Computed values

HSE06 on r2SCAN geometries predicts that an O atom (bonded to 1 In, 1 Ga and 2 Zn; 2.49 Å from the defect) at interstitial H (charge -1; as H on metal; nearest metals Zn at 1.7 Å, In at 2.0 Å, Ga at 2.4 Å, Zn at 3.0 Å and Ga at 3.1 Å) in amorphous InGaZnO4 (cooled at 3 K/ps) (remark: such values missed their lab check; a learned potential made the glass; usually not the lowest form at this charge) has a ¹⁷O QCC (C_Q) of 2.47 MHz. LAK on r2SCAN geometries predicts that an O atom (bonded to 2 Ga and 1 Zn; 2.82 Å from the defect) at interstitial H (charge -1; as a hydroxyl; nearest metals Ga at 2.4 Å, Ga at 2.4 Å, Ga at 2.5 Å, Ga at 2.5 Å and Ga at 2.6 Å) in a-GaZnO (Ga:Zn = 2:1) (remark: such values missed their lab check; a learned potential made the glass; metals trap two of the electrons, and in HSE06 such forms are almost never as stable as charge +1) has a ¹⁷O QCC (C_Q) of 4.81 MHz. LAK on r2SCAN geometries gives an O atom (bonded to 3 In at 2.04 to 2.12 Å) in amorphous In-Ga oxide (In:Ga = 3:1) (defect-free, quenched sample 3) (remark: such values missed their lab check; a learned potential made the glass) a ¹⁷O QCC (C_Q) of 3.81 MHz. LAK on r2SCAN geometries gives an O atom (bonded to 2 In and 2 Ga; to 1 In and 2 Ga without the defect; 3.98 Å from the defect) at interstitial H (charge -1; as a hydroxyl; nearest metals In at 2.4 Å, In at 2.5 Å, Ga at 2.9 Å, Ga at 2.9 Å and In at 3.1 Å) in amorphous In-Ga-Zn-O (In:Ga:Zn = 4:2:3) (remark: such values missed their lab check; a learned potential made the glass; it may ionize in a larger cell; metals trap two of the electrons, and in HSE06 such forms are almost never as stable as charge +1; includes a lasting rearrangement of the glass) a ¹⁷O QCC (C_Q) of 2.45 MHz. LAK on r2SCAN geometries predicts that an O atom (bonded to 2 In, 1 Ga and 1 Zn; to 1 In, 2 Ga and 1 Zn without the defect; 1.42 Å from the defect) at an O vacancy (charge +2; the missing O was bonded to 2 In, 1 Ga and 1 Zn; nearest metals In at 1.9 Å, Zn at 2.0 Å, Ga at 2.4 Å, In at 2.6 Å and Zn at 3.2 Å) in amorphous In-Ga-Zn-O (In:Ga:Zn = 1:1:4) (remark: such values missed their lab check; a learned potential made the glass; the sign means little, as η is near 1) has a ¹⁷O QCC (C_Q) of -1.96 MHz. LAK on r2SCAN geometries gives an O atom (bonded to 1 In and 2 Ga at 1.84 to 2.06 Å) in amorphous In-Ga-Zn oxide (In:Ga:Zn = 2:1:1) (defect-free, quenched sample 3) (remark: such values missed their lab check; a learned potential made the glass) a ¹⁷O QCC (C_Q) of 4.80 MHz. r2SCAN with semicore states gives an O atom (bonded to 1 In and 3 Zn at 1.98 to 2.14 Å) in a-InZnO (In:Zn = 1:1) (defect-free, quenched sample 2) (remark: such values missed their lab check; a learned potential made the glass) a ¹⁷O QCC (C_Q) of -2.13 MHz. DFT (r2SCAN) gives an O atom (bonded to 3 Ga; 2.66 Å from the defect) at an O vacancy (charge 0; the missing O was bonded to 3 Ga; nearest metals Ga at 1.3 Å, Ga at 1.7 Å, Ga at 2.4 Å, Ga at 3.3 Å and Ga at 3.7 Å) in amorphous-phase Ga$_2$O$_3$ (remark: such values missed their lab check; a learned potential made the glass) a ¹⁷O QCC (C_Q) of 5.21 MHz and a quadrupolar asymmetry parameter η$_Q$ of 0.18.